Crystal & Symmetry & System & Method & Result \\
\hline
InLi$_{2}$Br$_{3}$ & P$\bar{4}$m2 & at 4 GPa & DFT-HSE06 & calculated minimum vertical band gap 3.835 eV \\
CdMg$_{2}$Te$_{3}$ & Cmc2$_{1}$ & - & DFT-PBEsol & mean electronic dielectric constant ε$_{∞}$ 6.362; long-wavelength refractive index n$_{∞}$ averaged over polarisation directions 2.522 \\
Zn$_{2}$SrO$_{3}$ & Immm & -4.5% biaxial strain in the (001) plane, other dimensions held & MACE-MPA-0 (machine-learned potential) & strain energy 46.63 meV atom⁻¹; average in-plane stress (σ$_{xx}$ + σ$_{yy}$)/2 (tensile > 0) -14.31 GPa \\
Ca$_{3}$SrCl$_{8}$ & Pm$\bar{3}$m & - & PET-OMat-S (machine-learned potential) & ΔE$_{f}$ -2.56 eV per atom \\